compound; space group; case; functional; remark; result
amorphous InGaZnO4 of low density (4.75 g/cm³); -; O atom (neighbours Ga at 1.87 Å (which has 4 O), Ga at 1.89 Å (4 O), In at 2.13 Å (5 O)), defect-free, quenched sample 6, rearranged to a lower form, 1 eV broadening, energy scale calibrated to ZnO's measured peak; r2SCAN with half a core hole; "such values missed their lab check; a learned potential made the glass"; "O K-edge absorption threshold (taken at a cross-section of 0.25 Mb) 532.34 eV; O K-edge XAS intensity-weighted average energy (IWAE, 528–548 eV) 538.94 eV; energy position of peak 1 of 2 in the O K-edge X-ray absorption near-edge structure 535.6 eV; hν at the 2nd of 2 O K-edge absorption maxima 538.8 eV"
SiO2 on 4H-SiC(1-100); -; "interstitial C (charge +2; 5.2 Å into the amorphous SiO2 from the interface; nearest its centre are C at 0.0 Å, O at 1.1 Å and Si at 2.0 Å) in a stack"; PBEsol on HSE06 geometries; "atoms' shifts narrowly missed their lab check; one small model of the interface; atoms move off their sites"; "initial-state O 1s binding energy shift due to the defect, for a single atom 1.1 Å from the defect centre 5.52 eV; initial-state Si 2p binding energy shift due to the defect, for a single atom 2.0 Å from the defect centre 1.84 eV; initial-state O 1s binding energy shift due to the defect, for a single atom 2.7 Å from the defect centre 1.98 eV; defect-induced O 1s BE shift without final-state effects (one atom 2.8 Å from the defect center, lower signed value of the 2 site types there) 1.65 eV; defect-induced initial-state O 1s binding-energy shift for one atom 2.8 Å from the defect center (higher-valued of 2 site types at that distance) 1.79 eV; initial-state O 1s binding energy shift due to the defect, for a single atom 3.1 Å from the defect centre 1.45 eV"
amorphous In-Zn oxide (In:Zn = 1:2); -; "O atom (bonded to 4 Zn; 3.03 Å from the defect) at interstitial H (charge -1; as a hydroxyl; nearest metals Zn at 2.2 Å, Zn at 2.5 Å, Zn at 2.6 Å, In at 2.8 Å and In at 2.9 Å)"; r²SCAN; "not checked against measurements; a learned potential made the glass; it may ionize in a larger cell; metals trap two of the electrons, and in HSE06 such forms are almost never as stable as charge +1; without the cell's charged background, about 0.2 eV higher per unit of positive charge; with the core hole its sign may differ"; "O 1s binding energy shift without final-state effects, relative to the O average in the defect-free film -0.24 eV; O 1s binding energy shift in the initial-state approximation, relative to the same atom without the defect -0.14 eV"
clean (110) surface of tungsten; -; band of the antisymmetric W-C stretch of C bonded to O, Ru and three W (one mode per cell) at the reacting site after the step Ru(dmbd)(CO)3 → Ru(dmbd)(CO)2* + CO* (dmbd = 2,3-dimethylbutadiene), cell covering 1.1 square nanometres; rev-vdW-DF2; "such values missed their lab check in r2SCAN+rVV10; the product may have lower forms"; ω_harm 456 cm^-1
reaction Pt(MeCp)(CH3)3(g) + CH3CH2OH(g) → Pt(s) + cyclo[C(CH2)CHCHCHCH](g) + CH3CHO(g) + 3 CH4(g); -; -; r2SCAN+rVV10//rev-vdW-DF2; this method missed its lab check, putting depositions too far uphill; "reaction energy (electronic) -0.93 eV; Gibbs free energy of reaction at 200 °C and 1 bar partial pressure of each gas -3.05 eV; Gibbs free energy of reaction at 300 °C and 1 bar partial pressure of each gas -3.44 eV; Gibbs free energy of reaction at 400 °C and 1 bar partial pressure of each gas -3.82 eV"
ditungsten carbide; P-31m; O_i diffusion, parallel to the (001) plane, where diffusion is fastest, p(O2) = 1 bar, dilute limit, compound formation neglected; PBEsol + harmonic transition-state theory on rescaled r2SCAN geometries and vibrations; not checked against measurements; "common logarithm of the permeability coefficient in atoms per metre per second at 400 °C 13.3; common logarithm of the permeability coefficient in atoms per metre per second at 800 °C 14.8"
Pd2In; Pnma; -; PBEsol; not checked against measurements; "specific Sharvin conductance, (111) plane 0.590 ×10¹⁵ S/m²; ballistic conductance per area, mean over all planes 0.584 ×10¹⁵ S/m²"
hydroxylated monoclinic HfO2(001), with 7.6 bridging OH per nm²; -; N atom (bonded to N) of intact adsorbed N2O, coverage 0.95 per nm²; HSE06 ΔSCF on r2SCAN+rVV10 geometries; "not checked against measurements; less sure, as electrons probably drifted into a level that the hole pulls down"; N 1s core-level shift with respect to N bound to another N in gaseous N2O -0.97 eV
quartz (silica); P3221; Al atom occupying a Si lattice site paired with H at an interstitial site, M_tot = 1 μ_B at q = +1, M_tot = 0 μ_B at q = 0; HISS + one-dimensional multiphonon theory with HSE06 coupling; "from an extrapolated curve; such values missed their lab check badly, and real capture can be far faster"; σ_p (direct multiphonon, 300 K, q = 0) 8.9e-16 cm²
shorted metal-ferroelectric-metal structure of Pca2_1 Hf0.5Zr0.5O2(001) with Mo(111) as top and bottom electrodes; -; 8 cation layers, ordered cation arrangement, mismatch taken up by straining the bcc Mo, abrupt interfaces, no domain walls, P = 0 taken at cubic fluorite; PBEsol with a finer k-mesh on r2SCAN+rVV10 geometries; "the same calculation in HSE06 missed its lab check; the electrode is strained by up to 6.3%; an electrode reconstructed"; "n-type SBH (polarization away from the interface) 1.08 eV; E_C − E_F at the interface that the polarisation points towards 2.09 eV; hole barrier height for polarization directed toward the interface 1.97 eV"
O vacancy with added NH near the interface of HfO2/SiO2 on Si(001) (model 2); -; 0.0 Å into the silicon from its upper (001) interface with SiO2 (interface 1); HSE06; "one site in one model; the passivant doesn't stay bonded at the defect; this method missed its lab check"; Fermi-contact term A_iso for N-14, atom of highest spin density, q = +1 7.0 MHz
inward diffusion of B at the Ru(10-11) surface; -; 1.5 B atoms/nm², from its most stable site on the surface to that up to 2.15 Å deep; BEEF-vdW + harmonic transition-state theory on rescaled rev-vdW-DF2 geometries and vibrations; not checked against measurements; "log₁₀ rate constant (s⁻¹) at 200 °C -5.6; log₁₀ rate constant (s⁻¹) at 300 °C -2.3; log₁₀ rate constant (s⁻¹) at 400 °C 0.0"
ordered Hf0.5Zr0.5O2; Pc; La atom occupying a Zr lattice site paired with an O vacancy, polar orthorhombic phase, Hf and Zr in alternate (001) planes, charge -3, on the O site with 2 Zr at 2.04 to 2.16 Å and 1 Hf at 2.13 Å, atom: Hf with 6 O at 2.05 to 2.51 Å, 2.0 Å from the defect; HSE06 ΔSCF on r2SCAN geometries; "such values missed their lab check, which had only other elements; the frozen core may make Hf's shifts 10 to 20% too large"; ΔE_B(Hf 4f) relative to the perfect crystal -1.75 eV
α-Al2O3; R-3c; Pt on Al's site, charge +2, spin 1/2, about C1 symmetry, nucleus: Al with 6 O at 1.84 to 1.97 Å, 3.35 Å from the atom with the most spin; HSE06; the isotropic part lacks core polarization; "a_iso(²⁷Al) -9.66 MHz; axial part b of the aluminum-27 hyperfine interaction (A∥ = A_iso + 2b) 0.63 MHz"
monoclinic ZrO2; P21/c; Si on Zr's site next to Si on Zr's site, charge -1, spin 1/2, about C1 symmetry, nucleus: Zr with 7 O at 2.07 to 2.26 Å, 3.37 Å from the atom with the most spin; PBEsol on HSE06 geometries; this charge is never the stable one; Voronoi spin population of the atom 0.112 electrons
IrAl; Pm-3m; vanadium atom occupying an Al lattice site; r²SCAN; "not checked against measurements; the ideal crystal is unstable in this method"; defect formation energy of dissolved V, chemical potentials fixed by bulk V and bulk Al 1.26 eV
the reactant complex of the gas-phase oxidative addition RhCl(CO)2 + HF → RhHClF(CO)2; -; singlet; PBE0-D3(BJ)//ωB97X-D3(BJ); not checked against measurements; ΔH(298 K) relative to separated reactants -72.0 kJ/mol
R3m-phase InGaZnO4 doped on the In site at P/(P + In) = 11.1 at.% (1.4×10²¹ P atoms/cm³); -; gallium and zinc occupying different crystal layers, neutral dopant superlattice, r2SCAN cell parameters of the undoped host, site symmetry m (C_s), SOC excluded; LAK on r2SCAN geometries; "not checked against measurements; another form is close in energy, and other methods may prefer it"; "calculated mean energy of the P s level in the gap above the valence band edge 1.11 eV; calculated onset of the P s impurity band in the band gap, measured from the valence band top 0.87 eV; calculated top of the in-gap P s band above the valence band maximum 1.17 eV; filled fraction of the P s in-gap level 100 %; P character of the P s-like in-gap state 32 %"
β-Ga2O3; C2/m; Hf on Ga's site next to a vacancy of Ga, charge -1, spin 1/2, on the Ga site with 4 O at a mean 1.84 Å and the Ga site with 4 O at a mean 1.84 Å, about Cs symmetry, nucleus: Ga with 4 O at 1.83 to 1.86 Å, 3.27 Å from the atom with the most spin, mean of 2 alike; HSE06; "this charge is never the stable one; the isotropic part lacks core polarization"; "⁶⁹Ga A-tensor eigenvalue of least magnitude -2.71 MHz; intermediate-magnitude principal value of the ⁶⁹Ga hyperfine tensor -3.79 MHz; ⁶⁹Ga principal hyperfine coupling constant (largest in magnitude) -4.04 MHz"
cubic diamond (carbon); -; substitutional B paired with substitutional Be, charge 0, spin 1/2, about Cs symmetry, nucleus: C with 4 C at 1.52 to 1.56 Å, 1.52 Å from the atom with the most spin; HSE06; probably depends on the cell's size; "isotropic HFCC for ¹³C -4.68 MHz; dipolar ¹³C hyperfine coupling constant T (A∥ = a_iso + 2T) 2.69 MHz; Voronoi spin population of the atom 0.013 electrons; p-orbital spin population in the atom's PAW sphere 0.007 electrons"
(Ca, Mo)-codoped t-ZrO2 (P42/nmc) with dopants on 6.25% and 6.25% of cation sites, respectively; -; stress-free, Zr28Ca2Mo2O64 SQS supercell, one configuration; HSE06; "not checked against measurements; the tetragonal cell is distorted, and is tetragonal only on average"; calculated electronic band gap (counting any defect levels) 3.83 eV
a-InGaZnO (In:Ga:Zn = 1:1:2); -; O atom (of those within 4 Å) whose 1s level changes most at an O vacancy holding one H (charge +1); HSE06 ΔSCF on r2SCAN geometries; "not checked against measurements; a learned potential made the glass; without the cell's charged background, about 0.2 eV higher per unit of positive charge; some sites include a lasting rearrangement of the glass"; O 1s ⟨ΔE_b⟩ over the 5 sites with bonds to 1 In, 1 Ga and 2 Zn (zero at the mean O binding energy of the film without defects) 0.41 eV
O vacancy plus H close to the interface between monoclinic-phase HfO2(001) and amorphous SiO2; -; within non-crystalline SiO2, 0.6 Å from interface no. 1; HSE06; "one site in one model; the passivant doesn't stay bonded at the defect; a nearby site is lower; a lower state of another sort isn't counted; includes a wider rearrangement of the stack; not checked against measurements"; "binding energy (positive if bound) relative to interstitial H 3.2 Å into the amorphous SiO2 (Fermi level at the VBM of monoclinic HfO2) -1.33 eV; binding energy (positive if bound) relative to interstitial H 3.2 Å into the amorphous SiO2 (Fermi level at mid-gap of monoclinic HfO2) -1.33 eV"
clean (111) surface of copper; -; "C atom (bonded to O and Co, and to Cu of the surface; one of 2 alike) of intact adsorbed Co(CO)3(NO), surface coverage 1.14 nm⁻²"; r2SCAN+rVV10; -; "bond length d(C-O) 1.15 Å; bond length d(C-Co) 1.78 Å; distance from adsorbate C to the bonded surface Cu atom 2.46 Å; height along the surface normal, measured from the adsorbate-free slab's topmost heavy atom 2.5 Å"